1. film of CdBr$_{2}$ (0001) (P6$_{3}$mc) on BaCl$_{2}$ (001) (Pnma): r2SCAN+rVV10 with HSE06 band edges ΔE$_{v}$ (CdBr$_{2}$ relative to BaCl$_{2}$) -0.857 eV, ΔE$_{c}$ (CdBr$_{2}$ relative to BaCl$_{2}$) -3.22 eV